At the DFT-PBEsol level, rhombohedral K3Ag3Sb2 in R-3m shows a heat of formation of -0.31 eV atom⁻¹.
At the DFT (LDA) level, rhombohedral Mg2ZnBe3As3H3 in R3 (remark: doubtful: it includes the strain energy of another functional's geometry) shows a heat of formation of -0.15 eV atom⁻¹.
According to DFT-HSE06, orthorhombic MgPtZn in Amm2 (remark: doubtful: it includes the strain energy of another functional's geometry) has a heat of formation of -0.67 eV atom⁻¹.
At the MACE-MPA-0 (machine-learned potential) level, monoclinic Sn2PbSi in C2/m shows a heat of formation of 0.21 eV atom⁻¹.
At the r2SCAN-L level, cubic OsPdP in F-43m shows a heat of formation of -0.16 eV atom⁻¹.
At the DFT-r2SCAN level, monoclinic CsBiSeS in Cm shows a heat of formation of -0.90 eV atom⁻¹.
At the r2SCAN+SOC level, TiZrCGe in P-6m2 shows a heat of formation of -0.89 eV atom⁻¹.
At the MS2 level, K4SiGeSb4 in I222 (remark: doubtful: it includes the strain energy of another functional's geometry) shows a heat of formation of -0.30 eV atom⁻¹.
According to SevenNet-0 (machine-learned potential), tetragonal SrAg2GaSi in I4mm has a heat of formation of -0.32 eV atom⁻¹.
At the PET-OMat-S (machine-learned potential) level, tetragonal Zn2SnS4 in I-42m shows a heat of formation of -0.60 eV atom⁻¹.
According to DFT-HSE06, monoclinic Ba2CaSnSe3S in Pm has a heat of formation of -1.76 eV atom⁻¹.
According to SevenNet-0 (machine-learned potential), orthorhombic K2AgAs in Cmcm has a heat of formation of -0.43 eV atom⁻¹.